| Crystal | System | Functional | Remark | N 1s binding energy (referenced to the vacuum level of the adsorbate-free surface, calibrated to one measured line) [eV] | Binding energy offset of the nitrogen 1s photoemission peak from the substrate's own peak [eV] |
|---|---|---|---|---|---|
| bare (0001) β-Si3N4 | surface N atom (bonded to 2 Si, and to Si of the adsorbate; 0.2 Å below the adsorbate-free surface's top heavy atom) beside reacted SiH2(NHtBu)2 (split into C8H19N2Si (on N and Si), H (on Si) and 2 × H (on N)), coverage 0.67 per nm² | PBEsol ΔSCF on r2SCAN+rVV10 geometries | its lab check passed, but had no case like this; the surface is metastable, as it has a lower form; other products may be lower | 402.80 | -0.01 |